Computed values

SnSi6C [P-42m], +2.4% biaxial strain in the (001) plane, other dimensions held by GFN1-xTB (tight binding) -> strain energy E_s 15.20 meV/atom, mean in-plane stress (negative in compression) 4.877 GPa
Sc2ZnAl3 [R-3m], +0.75% biaxial strain in the (0001) plane by hybrid DFT (HSE06) -> theoretical bandgap 0.00 eV
monoclinic Cu2O4PbZn [C2/m], constrained to the Cu2ZnSnO4 lattice by DFT (r2SCAN) -> mean NN distance 1.871 Å, mean distance d_avg of the 6 nearest atoms from the Pb site 2.166 Å
triclinic Cd2S3SeSi [P1] by DFT (r2SCAN) -> average electron effective mass 0.24 mₑ
rhombohedral Bi2CuO6Ru [R3], under an applied pressure of 4 GPa by DFT (PBEsol) (remark: not the ground state) -> lowest optical-branch frequency at the BZ center (negative for an imaginary mode) 91.13 1/cm
monoclinic ordered Ga0.25Al0.75N [C2/m] by DFT (r2SCAN) (remark: without LO-TO splitting) -> ω_max(Γ) 751 1/cm
Ba2GeS4 [Ama2] by DFT (r2SCAN) -> ΔH_f -1.70 eV/atom
tetragonal Al3LaSi [I4mm] by PET-MAD-S 1.6 (machine-learned potential) -> Hill-averaged shear modulus G_H 32.95 GPa, E_Hill 87.55 GPa, elastic stiffness coefficient c11 125.7 GPa, elastic stiffness coefficient c12 68.48 GPa, elastic stiffness coefficient c13 61.09 GPa, elastic stiffness coefficient c33 133.0 GPa
Au2HgSiS3Te [Cm], +0.75% biaxial strain in the (001) plane by DFT (PBEsol) -> theoretical bandgap 0.00 eV
Zn3Al3Sb2AsSe3 [Cm] by r2SCAN+D3(BJ)-ATM -> direction-averaged hole mass m_h (harmonic mean) 0.267 mₑ, excess enthalpy over a mechanical mixture of R3m ZnAlAsSe and R3m ZnAlSbSe 1.511 meV/atom
monoclinic AlBN2 [Cm], ε_biax = +0.75% in the (001) plane by hybrid DFT (HSE06) -> theoretical bandgap 4.23 eV
K3SbSe3 [R3m] by DFT (r2SCAN) (remark: doubtful) -> average electron effective mass 0.69 mₑ